Computed values

| formula | case | functional | remark | result |
|---|---|---|---|---|
| amorphous HfO₂ with 6.7 OH/nm² | tetrakis(dimethylamido)hafnium adsorbed on a full inhibitor layer of chlorotrimethylsilane (bound by SiMe3Cl + H* → SiC3H9* + HCl; 2.5 per nm²), less one molecule per cell,, simulation cell cross-section 1.19 nm² | transition-state theory on rev-vdW-DF2//r²SCAN+rVV10 | not checked against measurements; one patch of a glass that a learned potential made; with estimated vibrations | Arrhenius E_des for intact molecular desorption at 250 °C 0.80 eV; log10 of the molecular desorption rate constant in s⁻¹ at 150 °C 9.5; log10 of the molecular desorption rate constant in s⁻¹ at 250 °C 11.3; log10 of the molecular desorption rate constant in s⁻¹ at 350 °C 12.6 |
| Mo(110) (clean surface) | MoO2Cl2 adsorbed on a full inhibitor layer of ethanethiol (bound by EtSH → C2H5S* + ½ H2; 5.9 per nm²), less one molecule per cell,, simulation cell cross-section 1.54 nm² | transition-state theory on rev-vdW-DF2//r²SCAN+rVV10 | not checked against measurements; it binds more strongly between the inhibitors; the adsorbed precursor is ionized, so this holds only at about one per cell; with estimated vibrations | Arrhenius E_des for intact molecular desorption at 400 °C 0.74 eV; log10 of the molecular desorption rate constant in s⁻¹ at 250 °C 9.2; log10 of the molecular desorption rate constant in s⁻¹ at 400 °C 10.9; log10 of the molecular desorption rate constant in s⁻¹ at 550 °C 11.9 |
| β-Si₃N₄(0001) surface terminated with 6.0 OH nm⁻² and 6.0 NH nm⁻² | Hf(NO3)4 adsorbed, simulation cell cross-section 1.50 nm² | transition-state theory on rev-vdW-DF2//r²SCAN+rVV10 | not checked against measurements; includes a surface proton's move; the slab has a lower form | Arrhenius E_des for intact molecular desorption at 250 °C 1.36 eV; log10 of the molecular desorption rate constant in s⁻¹ at 150 °C 3.0; log10 of the molecular desorption rate constant in s⁻¹ at 250 °C 6.1; log10 of the molecular desorption rate constant in s⁻¹ at 350 °C 8.2; log10 of the molecular desorption rate constant in s⁻¹ at 450 °C 9.6 |
| W(110) (clean surface) | tetrakis(tert-butoxo)hafnium adsorbed on a full inhibitor layer of pyridine (bound by pyridine → C5H4N* + ½ H2; 4.7 per nm²), less one molecule per cell,, simulation cell cross-section 1.48 nm² | transition-state theory on optB88-vdW//r²SCAN+rVV10 | not checked against measurements; with estimated vibrations | Arrhenius E_des for intact molecular desorption at 250 °C 1.25 eV; log10 of the molecular desorption rate constant in s⁻¹ at 150 °C 5.9; log10 of the molecular desorption rate constant in s⁻¹ at 250 °C 8.8; log10 of the molecular desorption rate constant in s⁻¹ at 350 °C 10.7 |
| amorphous SiO₂ after drying, with exposed, strained Si and a free OH coverage of 1.4 per nm² | MoO2Cl2 adsorbed on a full inhibitor layer of aniline (bound by aniline → C6H6N* + H*; 1.4 per nm²), less one molecule per cell,, simulation cell cross-section 1.45 nm² | transition-state theory on r²SCAN+rVV10 | not checked against measurements; one patch of a glass that a learned potential made; the slab has a lower form; with estimated vibrations | Arrhenius E_des for intact molecular desorption at 400 °C 0.71 eV; log10 of the pre-exponential for desorption of the adsorbed molecule without reaction, in s⁻¹, at 400 °C 17.3; log10 of the molecular desorption rate constant in s⁻¹ at 250 °C 10.4; log10 of the molecular desorption rate constant in s⁻¹ at 400 °C 12.0; log10 of the molecular desorption rate constant in s⁻¹ at 550 °C 12.9 |
| amorphous Al₂O₃ with 7.2 OH/nm² | MoO2Cl2 adsorbed on a full inhibitor layer of pyridine (bound by pyridine → pyridine*; 0.9 per nm²), simulation cell cross-section 1.11 nm² | transition-state theory on optB88-vdW//r²SCAN+rVV10 | not checked against measurements; one patch of a glass that a learned potential made; the slab has a lower form; with estimated vibrations | Arrhenius E_des for intact molecular desorption at 400 °C 1.59 eV; log10 of the molecular desorption rate constant in s⁻¹ at 250 °C 1.9; log10 of the molecular desorption rate constant in s⁻¹ at 400 °C 5.4; log10 of the molecular desorption rate constant in s⁻¹ at 550 °C 7.5 |
| Ru(0001) (clean surface) | (tert-butyl)(dimethylamino)dimethylsilane adsorbed, simulation cell cross-section 1.01 nm² | transition-state theory on r²SCAN+rVV10 | - | Arrhenius E_des for intact molecular desorption at 250 °C 1.33 eV; log10 of the pre-exponential for desorption of the adsorbed molecule without reaction, in s⁻¹, at 250 °C 19.8; log10 of the molecular desorption rate constant in s⁻¹ at 150 °C 3.9; log10 of the molecular desorption rate constant in s⁻¹ at 250 °C 7.0; log10 of the molecular desorption rate constant in s⁻¹ at 350 °C 9.0; log10 of the molecular desorption rate constant in s⁻¹ at 450 °C 10.5 |
| hydroxylated (1̄11) surface of monoclinic ZrO₂, with 4.5 bridging OH groups per nm² | tricarbonyl(trimethylenemethane)ruthenium adsorbed on a full inhibitor layer of acetic acid (bound by AcOH + OH* → C2H3O2* + H2O; 4.5 per nm²), simulation cell cross-section 1.33 nm² | transition-state theory on rev-vdW-DF2//r²SCAN+rVV10 | not checked against measurements; with estimated vibrations | Arrhenius E_des for intact molecular desorption at 250 °C 0.54 eV; log10 of the molecular desorption rate constant in s⁻¹ at 150 °C 11.3; log10 of the molecular desorption rate constant in s⁻¹ at 250 °C 12.6 |
| Si(100)-(2×1), with one H on each dimer atom, carrying the product of Si-H* + RuCpEt(CO)2 → Si-RuEt(CO)2* + CpH | H2 adsorbed, simulation cell cross-section 1.18 nm² | transition-state theory on optB88-vdW//r²SCAN+rVV10 | not checked against measurements; includes a rearrangement of the surface | Arrhenius E_des for intact molecular desorption at 250 °C 0.62 eV; log10 of the molecular desorption rate constant in s⁻¹ at 150 °C 8.0; log10 of the molecular desorption rate constant in s⁻¹ at 250 °C 9.4; log10 of the molecular desorption rate constant in s⁻¹ at 350 °C 10.3; log10 of the molecular desorption rate constant in s⁻¹ at 450 °C 11.0 |
| Co(0001) (clean surface) | MoO2Br2 adsorbed, simulation cell cross-section 0.84 nm² | transition-state theory on optB88-vdW//r²SCAN+rVV10 | not checked against measurements; the adsorbed molecule has a nearly broken bond | Arrhenius E_des for intact molecular desorption at 250 °C 2.45 eV; log10 of the molecular desorption rate constant in s⁻¹ at 150 °C -11.8; log10 of the molecular desorption rate constant in s⁻¹ at 250 °C -6.2; log10 of the molecular desorption rate constant in s⁻¹ at 350 °C -2.4; log10 of the molecular desorption rate constant in s⁻¹ at 450 °C 0.3 |
| amorphous Ta2O5 with 4.7 OH per nm² | MoCl5 adsorbed on a full inhibitor layer of acetic acid (bound by AcOH + OH* → C2H3O2* + H2O; 3.9 per nm²), less one molecule per cell,, 1.27 nm² cell | transition-state theory on r²SCAN+rVV10 | not checked against measurements; one patch of a glass that a learned potential made; the slab has a lower form; with estimated vibrations | Arrhenius E_des for intact molecular desorption at 400 °C 1.73 eV; log10 of the pre-exponential for desorption of the adsorbed molecule without reaction, in s⁻¹, at 400 °C 17.3; log10 of the molecular desorption rate constant in s⁻¹ at 250 °C 0.6; log10 of the molecular desorption rate constant in s⁻¹ at 400 °C 4.3; log10 of the molecular desorption rate constant in s⁻¹ at 550 °C 6.7 |
| Cu(111) (clean surface) | 2,2,6,6-tetramethyl-3,5-heptanedione (enol) adsorbed, simulation cell cross-section 1.48 nm² | transition-state theory on r²SCAN+rVV10 | - | Arrhenius E_des for intact molecular desorption at 250 °C 0.95 eV; log10 of the pre-exponential for desorption of the adsorbed molecule without reaction, in s⁻¹, at 250 °C 17.1; log10 of the molecular desorption rate constant in s⁻¹ at 150 °C 5.8; log10 of the molecular desorption rate constant in s⁻¹ at 250 °C 8.0; log10 of the molecular desorption rate constant in s⁻¹ at 350 °C 9.5; log10 of the molecular desorption rate constant in s⁻¹ at 450 °C 10.5 |
| amorphous TiO₂ with 4.1 OH/nm² | tetrakis(dimethylamido)hafnium adsorbed, simulation cell cross-section 1.46 nm² | transition-state theory on r²SCAN+rVV10 | not checked against measurements; one patch of a glass that a learned potential made | Arrhenius E_des for intact molecular desorption at 250 °C 2.32 eV; log10 of the pre-exponential for desorption of the adsorbed molecule without reaction, in s⁻¹, at 250 °C 24.6; log10 of the molecular desorption rate constant in s⁻¹ at 150 °C -3.0; log10 of the molecular desorption rate constant in s⁻¹ at 250 °C 2.3; log10 of the molecular desorption rate constant in s⁻¹ at 350 °C 5.8; log10 of the molecular desorption rate constant in s⁻¹ at 450 °C 8.4 |
| TiN (100), bare | MoF6 adsorbed on a full inhibitor layer of bis(dimethylamino)dimethylsilane (bound by SiMe2(NMe2)2 → SiC4H12N* + C2H6N*; 1.1 per nm²), simulation cell cross-section 1.78 nm² | transition-state theory on rev-vdW-DF2//r²SCAN+rVV10 | not checked against measurements; its electronic state is in doubt; with estimated vibrations | Arrhenius E_des for intact molecular desorption at 400 °C 4.04 eV; log10 of the molecular desorption rate constant in s⁻¹ at 250 °C -21.2; log10 of the molecular desorption rate constant in s⁻¹ at 400 °C -12.5; log10 of the molecular desorption rate constant in s⁻¹ at 550 °C -7.0 |
| OH-covered Cu₂O(100) (5.6 bridging OH per nm²), a model for native Cu oxide | bis(ethylcyclopentadienyl)ruthenium adsorbed on a full inhibitor layer of butanethiol (bound by BuSH + OH* → C4H9S* + H2O; 5.6 per nm²), less one molecule per cell,, simulation cell cross-section 1.43 nm² | transition-state theory on r²SCAN+rVV10 | not checked against measurements; with estimated vibrations | Arrhenius E_des for intact molecular desorption at 250 °C 0.60 eV; log10 of the pre-exponential for desorption of the adsorbed molecule without reaction, in s⁻¹, at 250 °C 18.2; log10 of the molecular desorption rate constant in s⁻¹ at 150 °C 11.1; log10 of the molecular desorption rate constant in s⁻¹ at 250 °C 12.5 |